First-principles data

1. sanbornite (barium disilicate): HSE06 heat of formation -3.05 eV per atom [measured: formation enthalpy = -2553.1 kJ/mol (298 K)]
2. monoclinic Zn2NHF2 (space group Cc): r2SCAN heat of formation -1.38 eV per atom
3. cubic Eu2Pa2O7 (space group Fd-3m): r2SCAN heat of formation -3.68 eV per atom
4. cubic PdInGa (space group F-43m): r2SCAN heat of formation -0.42 eV per atom